Calculated properties

## Sn6As2Se3S in P-1
DFT-HSE06 results
DOS within ~0.4 eV of EF: 0.350 states/eV per atom

## Al2B4N5As in #8, Al-site Ga (Ga_{Al}) (site 1 of 2), 1 of 8 replaced
DFT-r2SCAN results
length of lattice vector a: 15.03 Å
lattice parameter b: 2.883 Å
c-axis length: 5.021 Å
average of the 4 shortest interatomic distances from the doping site: 1.888 Å
atomic volume change ΔΩ/Ω0: 0.381 %

## Ca2Rh in #225, Rh-site Pt (Pt_{Rh}), 1 of 16 replaced
r2SCAN+SOC results
DOS within ~0.4 eV of EF: 0.606 states/eV per atom

## CaIr2O6(10-11) slab in #162, 6.6 Å thin film
DFT-PBEsol results
remark: doubtful
E_surf: 0.94 J m-2

## PdN2O6 in #14, two-dimensional (2D) nanosheet, number of layers: 2
v2-sregTM results
mh* (harmonic average over directions): 3.114 m_0

## Ti2W2C3 in #160, neutral antisite W on the Ti sublattice (W_{Ti}) (6-fold site), 28-atom cell, chemical potentials of the pure elements
DFT-HSE06 results
remark: doubtful: it includes the strain energy of another functional's geometry
E_form: 1.62 eV

## ScAlInGaO6 in #146
DFT-PBEsol results
average high-frequency dielectric constant: 4.415
directionally averaged long-wavelength refractive index: 2.101
refractive index difference ne − no: -0.030

## PtNiSb4 in #10
PBEsol+DMFT results
max. long-lived d moment (PM state): 0.052 Bohr magnetons
highest instantaneous on-site magnetic moment of the d electrons: 0.987 Bohr magnetons

## Hg4Zn2Se3Te3 in #6, Te-site Bi (Bi_{Te}) (next to 4 Hg), 1 of 6 replaced
DFT-r2SCAN results
length of lattice vector a: 7.553 Å
lattice parameter b: 4.357 Å
c-axis length: 10.95 Å
average of the 4 shortest interatomic distances from the doping site: 2.806 Å
atomic volume change ΔΩ/Ω0: 0.130 %

## Rb2TeO4 in #139, O-site N (N_{O}) (next to 2 Te), 1 of 20 replaced
DFT-r2SCAN results
length of lattice vector a: 4.020 Å
c-axis length: 14.08 Å
average of the 2 shortest interatomic distances from the doping site: 2.037 Å
atomic volume change ΔΩ/Ω0: 0.654 %

## TaNbCo(110) slab in #69, 4.3 Å thin film
DFT-HSE06 results
remark: doubtful: it includes the strain energy of another functional's geometry
E_surf: 2.82 J m-2

## YAgSe2 in P-3m1, (11-20) surface, 16.1 Å film
DFT (LDA) results
remark: doubtful: it includes the strain energy of another functional's geometry
E_surf: 0.74 J m-2